Simulation summary

- (11-20) ordered Mg0.25Hg0.25Zn0.5Te surface (P3m1), 4.4 Å slab: hybrid DFT (HSE06) electron affinity χ 2.96 eV
- (1 0 0) CaPtAuAl2 surface (P4/nmm), 4.3 Å slab: HISS+SOC calculated energy band gap 0.00 eV
- γ-TiAl (P4/mmm), Fe substituting for Al, 1 in 16: optPBE-vdW N(E) within ~0.4 eV of E_F 0.896 states/eV per atom
- ZrTi3Ge2 (Fmm2): rMS-RPBEl (remark: doubtful: it includes the strain energy of another functional's geometry) E_form -0.64 eV/atom
- FeCo6Pd2 (C2/m): EAM (force field) average volume per atom 12.2 A^3/atom
- TaV2W3 (P4/mmm), Re-for-W substitution (Re_W) (next to 8 V and 6 W), sublattice concentration 1/12: r²SCAN+D3(BJ)-ATM N(E) within ~0.4 eV of E_F 0.727 states/eV per atom
- CaZn2Al2 (Cmme): r²SCAN+SOC N(E) within ~0.4 eV of E_F 0.323 states/eV per atom
- RhZn2Ga (P4/mmm): HSE03 N(E) within ~0.4 eV of E_F 0.325 states/eV per atom